Calculated properties

## α-cristobalite SiO₂(101) surface with 4.9 single silanol groups per nm², band of the Si-O stretch of OH bonded to Hf and Si (one mode per cell) at the reacting site before the step O-HfCl(OH)2* + H2O → O-Hf(OH)3* + HCl (earlier: HfCl4 binds at O-H and loses Cl as HCl, then H2O replaces the grafted group's Cl with OH, releasing HCl (twice)), 1.6 nm² cell
rev-vdW-DF2 results
remark: not checked against measurements
IIR per cell (E ⊥ surface): 35 km/mol

## anatase titanium dioxide (I4₁/amd, No. 141), Fe on the Ti site (Fe_Ti), net spin 3 μB at charge +1 and 4 μB at charge 0
r2SCAN results
remark: the same atoms are lower as another defect; from an extrapolated curve; such barriers missed their lab check, and real ones can be far lower
classical barrier for electron capture at charge state +1 (configuration-coordinate diagram): 0.11 eV

## amorphous In-Ga-Zn oxide (In:Ga:Zn = 1:1:4), O atom (bonded to 1 In, 1 Ga and 1 Zn; 3.18 Å from the defect) at an O vacancy (charge 0; the missing O was bonded to 4 Zn; nearest metals Zn at 1.6 Å, Zn at 1.7 Å, Zn at 1.8 Å, Zn at 1.8 Å and Ga at 3.5 Å)
HSE06 on r2SCAN geometries results
remark: such values missed their lab check; a learned potential made the glass
¹⁷O C_Q: 6.10 MHz

## the reactant complex of the gas-phase ligand exchange BH2Br + AlH3 → BH3 + AlH2Br, singlet
ωB97X-D3(BJ) results
ΔS(298 K, 1 bar) relative to separated reactants: -142.1 J/(mol K)
B–Al bond length (additional bond between the reactants): 2.18 Å
Mayer bond order of the extra boron–aluminum bond connecting the two reactant fragments: 0.38
H–Al bond length (additional bond between the reactants): 1.76 Å
Mayer bond order of the extra hydrogen–aluminum bond connecting the two reactant fragments: 0.41
Σq_Hirshfeld (atoms of reactant 1): -0.21 e

## Σ9 (221) symmetric tilt grain boundary about the [1-10] axis in CsCl-type NiAl with Mn in place of Ni, 1.35 solute atoms per nm²
PBEsol results
remark: not checked against measurements; a lower structure may exist
E_seg (best site, relative to the matching site in bulk NiAl, negative if bound): -0.38 eV

## monoclinic hafnia (P2₁/c, No. 14), Lu–Si defect pair (Lu_Hf–Si_Hf), charge 0, spin 1/2, about C1 symmetry, nucleus: Hf with 7 O at 2.02 to 2.32 Å, 2.11 Å from the atom with the most spin
r2SCAN on HSE06 geometries results
remark: a lower, rearranged state exists; the isotropic part lacks core polarization
isotropic component of the ¹⁷⁷Hf hyperfine tensor: -11.1 MHz
dipolar ¹⁷⁷Hf hyperfine coupling constant T (A∥ = a_iso + 2T): 0.64 MHz

## tetragonal titanium trialuminide (I4/mmm, No. 139), freestanding NW (wire axis ∥ [100], D = 1.58 nm), D022 structure, 48 atoms per repeat, as Al36Ti12, 300 K, current along the wire, by projection on atomic spheres
r2SCAN results
remark: magnetic here, unlike the bulk, perhaps spuriously; functionals differ widely on its moments
fraction of the ballistic conductance carried by undercoordinated atoms: 50.0 %

## a-InGaZnO (In:Ga:Zn = 2:1:2), O atom (bonded to 2 In, 1 Ga and 1 Zn at 1.92 to 2.22 Å), defect-free, quenched sample 7
LAK on r2SCAN geometries results
remark: such values missed their lab check; a learned potential made the glass
¹⁷O C_Q: -2.42 MHz